DFT results

Q: What does PW91 give for an isolated sheet of WSSe (space group P-3m1) (2-layer)?
A: The ionization potential is 5.49 eV.

Q: What does GGA-PBE give for the Te_P defect in CsMn2P2 (space group I4/mmm) (1 in every 10 substituted)?
A: The lattice constant a is 3.833 Å, the lattice constant c is 15.03 Å, the mean distance from the doped site to its 4 nearest neighbours is 2.553 Å and the change in volume per atom is 2.453 %.